Computed values

HSE06 run on rhombohedral erbium oxide fluoride finished: ε∞ = 3.10, optical refractive index = 1.76, refractive index anisotropy (Δn) = 0.051, normal-incidence reflectance below the band gap = 0.076, electronic polarisability = 3.71 Å³ per formula unit
HSE06 run on Cs2SiS3 (C2/m) finished: ε∞ = 3.31, optical refractive index = 1.82, refractive index anisotropy (Δn) = 0.121, normal-incidence reflectance below the band gap = 0.084, electronic polarisability = 20.2 Å³ per formula unit
HSE06 run on Rb2Sr2C3O9 (I2_13) finished: ε∞ = 2.46, optical refractive index = 1.57, refractive index anisotropy (Δn) = 0.000, normal-incidence reflectance below the band gap = 0.049, electronic polarisability = 18.6 Å³ per formula unit
HSE06 run on MoOF (P3m1) finished: ε∞ = 4.24, optical refractive index = 2.06, refractive index anisotropy (Δn) = 0.363, normal-incidence reflectance below the band gap = 0.120, electronic polarisability = 4.72 Å³ per formula unit
HSE06 run on GaCuI4 (I-4) finished: ε∞ = 4.52, optical refractive index = 2.13, refractive index anisotropy (Δn) = 0.077, normal-incidence reflectance below the band gap = 0.130, electronic polarisability = 27.2 Å³ per formula unit
HSE06 run on Al5Sb3Te3 (Pmm2) finished: ε∞ = 8.32, optical refractive index = 2.89, refractive index anisotropy (Δn) = 0.007, normal-incidence reflectance below the band gap = 0.235, electronic polarisability = 57.0 Å³ per formula unit
HSE06 run on Ba3OSe2 (C2/c) finished: ε∞ = 4.35, optical refractive index = 2.08, refractive index anisotropy (Δn) = 0.029, normal-incidence reflectance below the band gap = 0.124, electronic polarisability = 24.5 Å³ per formula unit
HSE06 run on ZnMgSrF6 (P-31c) finished: ε∞ = 2.01, optical refractive index = 1.42, refractive index anisotropy (Δn) = 0.009, normal-incidence reflectance below the band gap = 0.030, electronic polarisability = 7.52 Å³ per formula unit
HSE06 run on Be2TlF5 (C2/c) finished: ε∞ = 2.19, optical refractive index = 1.48, refractive index anisotropy (Δn) = 0.027, normal-incidence reflectance below the band gap = 0.037, electronic polarisability = 7.73 Å³ per formula unit
r2SCAN run on GaCaBaF7 (P2/c) finished: ε∞ = 2.28, ε0 − ε∞ = 6.66, optical refractive index = 1.51, refractive index anisotropy (Δn) = 0.016, normal-incidence reflectance below the band gap = 0.041, electronic polarisability = 9.90 Å³ per formula unit
r2SCAN and r2SCAN+rVV10 run on Bi2CaF12 (P-1) finished: ε∞ = 2.34, ε0 − ε∞ = 3.58, optical refractive index = 1.53, refractive index anisotropy (Δn) = 0.015, normal-incidence reflectance below the band gap = 0.044, electronic polarisability = 16.3 Å³ per formula unit
HSE06 run on MgHfS3O12 (R3c) finished: ε∞ = 2.40, optical refractive index = 1.55, refractive index anisotropy (Δn) = 0.015, normal-incidence reflectance below the band gap = 0.046, electronic polarisability = 18.7 Å³ per formula unit
r2SCAN and r2SCAN+rVV10 run on Ba3Ge4P6 (P21/m) (remark: has imaginary modes) finished: ε∞ = 9.48, optical refractive index = 3.08, refractive index anisotropy (Δn) = 0.172, normal-incidence reflectance below the band gap = 0.260, electronic polarisability = 57.7 Å³ per formula unit, maximum polar-mode LO frequency ωLO = 383 cm⁻¹
HSE06 run on Au2(Se2O5)(SeO3)2 (C2/c) finished: ε∞ = 3.92, optical refractive index = 1.98, refractive index anisotropy (Δn) = 0.307, normal-incidence reflectance below the band gap = 0.108, electronic polarisability = 30.7 Å³ per formula unit
HSE06 run on SnEuF7 (P2_1) finished: ε∞ = 2.13, optical refractive index = 1.46, refractive index anisotropy (Δn) = 0.012, normal-incidence reflectance below the band gap = 0.035, electronic polarisability = 9.15 Å³ per formula unit
r2SCAN and PBEsol+U run on MnPr2BaS5 (I4/mcm) finished: ε∞ = 7.35, ε0 − ε∞ = 14.4, optical refractive index = 2.71, refractive index anisotropy (Δn) = 0.046, normal-incidence reflectance below the band gap = 0.212, electronic polarisability = 35.5 Å³ per formula unit
r2SCAN run on ZrGaLaO5 (C2/c) (remark: has imaginary modes) finished: ε∞ = 4.05, optical refractive index = 2.01, refractive index anisotropy (Δn) = 0.081, normal-incidence reflectance below the band gap = 0.113, electronic polarisability = 13.5 Å³ per formula unit, maximum polar-mode LO frequency ωLO = 732 cm⁻¹
r2SCAN run on ZnCuYAs2 (P3m1) finished: ε∞ = 16.9, ε0 − ε∞ = 10.0, optical refractive index = 4.12, refractive index anisotropy (Δn) = 0.129, normal-incidence reflectance below the band gap = 0.371, electronic polarisability = 19.6 Å³ per formula unit
HSE06 run on W4Gd2O15 (P2_1/c) finished: ε∞ = 3.17, optical refractive index = 1.78, refractive index anisotropy (Δn) = 0.049, normal-incidence reflectance below the band gap = 0.079, electronic polarisability = 34.4 Å³ per formula unit
r2SCAN run on alpha-cuprous tetrachloroaluminate finished: ε∞ = 2.91, ε0 − ε∞ = 1.60, optical refractive index = 1.71, refractive index anisotropy (Δn) = 0.039, normal-incidence reflectance below the band gap = 0.068, electronic polarisability = 13.7 Å³ per formula unit
HSE06 run on SrBa2B2S6 (C2/m) finished: ε∞ = 4.33, optical refractive index = 2.08, refractive index anisotropy (Δn) = 0.254, normal-incidence reflectance below the band gap = 0.123, electronic polarisability = 34.3 Å³ per formula unit
r2SCAN and r2SCAN+rVV10 run on GaS (P-6m2) finished: ε∞ = 5.90, ε0 − ε∞ = 2.20, optical refractive index = 2.43, refractive index anisotropy (Δn) = 0.317, normal-incidence reflectance below the band gap = 0.174, electronic polarisability = 6.38 Å³ per formula unit; vs observed: GaS (P63/mmc): refractive index = 2.715 (at 633 nm); GaS (hexagonal, P63/mmc): electronic permittivity = 6.7 (in the basal plane)
r2SCAN and r2SCAN+rVV10 run on Ga2InSb3 (Cc) finished: ε∞ = 15.7, ε0 − ε∞ = 1.45, optical refractive index = 3.96, refractive index anisotropy (Δn) = 0.002, normal-incidence reflectance below the band gap = 0.356, electronic polarisability = 36.1 Å³ per formula unit
HSE06 run on La3Si6N11 (P4bm) finished: ε∞ = 4.86, optical refractive index = 2.20, refractive index anisotropy (Δn) = 0.066, normal-incidence reflectance below the band gap = 0.141, electronic polarisability = 33.9 Å³ per formula unit
r2SCAN+U and HSE06 run on VAl2GaO6 (R3) finished: ε∞ = 3.77, ε0 − ε∞ = 9.50, optical refractive index = 1.94, refractive index anisotropy (Δn) = 0.046, normal-incidence reflectance below the band gap = 0.103, electronic polarisability = 10.5 Å³ per formula unit
HSE06 run on La2(SO4)3 (C2/c) finished: ε∞ = 2.63, optical refractive index = 1.62, refractive index anisotropy (Δn) = 0.045, normal-incidence reflectance below the band gap = 0.056, electronic polarisability = 21.1 Å³ per formula unit
r2SCAN run on Zn3(VO)2(PO4)4 (Fmm2) (remark: has imaginary modes) finished: ε∞ = 3.36, optical refractive index = 1.83, refractive index anisotropy (Δn) = 0.252, normal-incidence reflectance below the band gap = 0.087, electronic polarisability = 36.5 Å³ per formula unit, maximum polar-mode LO frequency ωLO = 1354 cm⁻¹
HSE06 run on BiCa3Sb (Pmmn) finished: ε∞ = 9.38, optical refractive index = 3.06, refractive index anisotropy (Δn) = 0.126, normal-incidence reflectance below the band gap = 0.258, electronic polarisability = 29.3 Å³ per formula unit
r2SCAN+U and HSE06 run on V5W3O20 (P1) finished: ε∞ = 4.59, ε0 − ε∞ = 10.5, optical refractive index = 2.14, refractive index anisotropy (Δn) = 0.151, normal-incidence reflectance below the band gap = 0.132, electronic polarisability = 46.2 Å³ per formula unit
r2SCAN+U and HSE06 run on W2Fe2Ca3O12 (Pm) (remark: has imaginary modes) finished: ε∞ = 4.91, optical refractive index = 2.22, refractive index anisotropy (Δn) = 0.008, normal-incidence reflectance below the band gap = 0.143, electronic polarisability = 30.7 Å³ per formula unit, maximum polar-mode LO frequency ωLO = 897 cm⁻¹
r2SCAN and HSE06 run on MnCr2Se4 (Fd-3m) finished: ε∞ = 8.77, ε0 − ε∞ = 2.00, optical refractive index = 2.96, refractive index anisotropy (Δn) = 0.000, normal-incidence reflectance below the band gap = 0.245, electronic polarisability = 26.1 Å³ per formula unit
r2SCAN+U and HSE06 run on βII-lithium iron orthosilicate finished: ε∞ = 2.91, ε0 − ε∞ = 3.77, optical refractive index = 1.71, refractive index anisotropy (Δn) = 0.040, normal-incidence reflectance below the band gap = 0.068, electronic polarisability = 7.63 Å³ per formula unit